Computed values

[DFT-r2SCAN] Ag at the Σ13 (320)[001] symmetric tilt grain boundary in fcc Cu, substituting for Cu, 4.34 solute atoms per nm²: minimum Ag-Cu distance = 2.68 Å, net Bader charge of the Ag solute atom = -0.08 e, increase in normal expansion over the pure, solute-free grain boundary = 0.19 Å